DFT results

compound & space group & method & density of states within about 0.4 eV of the Fermi level [states/eV per atom] & spin polarisation near the Fermi level [%] & largest spin moment on one atom [μB] \\
\hline
Cr2WNi9 & P-3m1, trigonal & AM05 & 0.986 & 59.50 & 2.549 \\